Formula; Functional; Remark; one-step enthalpy of the transition state relative to the reactants at 298 K [kJ/mol]; one-step activation free energy at 298 K and 1 bar [kJ/mol]; one-step activation free energy at 500 K and 1 bar [kJ/mol]; one-step activation free energy at 700 K and 1 bar [kJ/mol]
gas-phase reaction Ag(OEt) → AgH + MeCHO; ωB97M-V//PBE0-D3(BJ); not checked against measurements; 103.3; 104; 103; 103